DFT results

NH2 adsorbed on Si(100)-(2×1), with one Br on each dimer atom, coverage 0.85 per nm², intact | r²SCAN+rVV10 (remark: not checked against measurements; at best metastable, as a reacted form is lower in r2SCAN+rVV10; a bond of the surface opens) | adsorption energy (negative if bound) -1.49 eV
ScCp3 adsorbed on Sc/Si-terminated ScSi(010) (axes c < a < b) | optB88-vdW//rev-vdW-DF2 (remark: the same calculation in rev-vdW-DF2 missed its lab check; an adsorbate's ring lies on the surface, and has nearly left its metal) | adsorption energy (negative if bound) -2.09 eV
Ti(OiPr)4 adsorbed on fluorinated rutile TiO2(110), with 5.2 terminal F and 5.2 bridging F per nm², not dissociated, surface concentration 0.65E14 cm-2 | RPBE-D3//r²SCAN+rVV10 (remark: not checked against measurements; partly dissociated, with a bond stretched by over 18%; depends on the slab's thickness; the surface is metastable, as it has a lower form; at best metastable, as a reacted form is lower in r2SCAN+rVV10) | adsorption energy (negative if bound) -0.71 eV
AlI3 adsorbed on Al-terminated Al3Ta(110) precovered with 5.7 I per nm², 1.4 nm² cell | optB88-vdW//rev-vdW-DF2 (remark: the same calculation in rev-vdW-DF2 missed its lab check on clean surfaces; the layer rearranges into a higher form than its reference, and a lower one may exist; an adsorbed state may be short-lived) | adsorption energy (negative if bound) 0.11 eV | change in adsorption energy from the clean surface (positive if weaker) 2.71 eV
EtOH adsorbed on Ge(111), with one H on each top Ge atom, not dissociated, surface concentration 0.80E14 cm-2 | HSE06-D3//r²SCAN+rVV10 (remark: not checked against measurements) | adsorption energy (negative if bound) -0.26 eV
Ru(dmbd)(CO)3 adsorbed on Ru(10-15) precovered with 5.9 CO per nm², 1.69 nm² cell, dmbd: 2,3-dimethylbutadiene | rev-vdW-DF2 (remark: this method missed its lab check on clean surfaces) | adsorption energy (negative if bound) -4.36 eV
adsorbed HCN on tetragonal WSi2(112) (Si termination, 12.1 N/nm² preadsorbed), surface cell area 1.24 nm² | r²SCAN+rVV10//rev-vdW-DF2 (remark: the same calculation in rev-vdW-DF2 missed its lab check on clean surfaces; the surface itself rearranges; the layer rearranges into a lower form than its reference; the layer has a lower arrangement that the search missed; may include a further rebuilding of the surface) | adsorption energy (negative if bound) -2.49 eV
AlH3(N(CH3)3) adsorbed on Al/Cu-terminated θ-CuAl2(101) | optB88-vdW//rev-vdW-DF2 (remark: the same calculation in rev-vdW-DF2 missed its lab check; a bond is so stretched that an adsorbate may be little more than its pieces) | adsorption energy (negative if bound) -1.16 eV | formation energy (against Al(s), CH4(g), NH3(g) and H2(g)) 1.23 eV
Hf(NEtMe)4 adsorbed on hydroxylated bixbyite In2O3(111), with 3.4 bridging OH per nm², not dissociated, surface concentration 0.56E14 cm-2 | r²SCAN+rVV10 (remark: not checked against measurements; at best metastable, as a reacted form is lower in r2SCAN+rVV10; a bond of the surface opens) | adsorption energy (negative if bound) -1.90 eV
MoO2Br2 adsorbed on Si-terminated tetragonal MoSi2(112) precovered with 7.3 H per nm², 1.24 nm² cell | optB88-vdW//rev-vdW-DF2 (remark: the same calculation in rev-vdW-DF2 missed its lab check on clean surfaces; the surface itself rearranges; the layer rearranges into a higher form than its reference, and a lower one may exist) | adsorption energy (negative if bound) -2.91 eV
SiH2I2 adsorbed on Ni/Si-terminated NiSi(111) precovered with 6.9 Cl per nm², 1.16 nm² cell | rev-vdW-DF2 (remark: this method missed its lab check on clean surfaces; it may split as it lands) | adsorption energy (negative if bound) -0.47 eV
adsorbed SiH3N(CH3)2 on Si-terminated CoSi2(111) carrying 9.0 pre-adsorbed Cl per nm², surface cell area 1.12 nm² | optB88-vdW//rev-vdW-DF2 (remark: the same calculation in rev-vdW-DF2 missed its lab check on clean surfaces; the surface itself rearranges; may include a further rebuilding of the surface) | adsorption energy (negative if bound) -0.55 eV